La3AgSiS7 (P6_3, no. 173), -0.5% biaxial strain in the (0001) plane / DFT-PBE / energy relative to the unstrained structure 0.412 meV per atom / avg. in-plane stress (+ = tension) -0.507 GPa
Cd2SeTe (P3m1), +3% biaxial strain in the (0001) plane, other dimensions held / PET-OMat-S (machine-learned potential) / energy relative to the unstrained structure 15.17 meV per atom / avg. in-plane stress (+ = tension) 2.311 GPa
Na2PdC2 (P-3m1), -1.2% biaxial strain in the (0001) plane / DFT-PBEsol / energy relative to the unstrained structure 1.204 meV per atom / avg. in-plane stress (+ = tension) -0.851 GPa
ZrSiC2 (P3m1, no. 156), +2% biaxial strain in the (0001) plane / DFT-PBE / energy relative to the unstrained structure 9.461 meV per atom / avg. in-plane stress (+ = tension) 5.557 GPa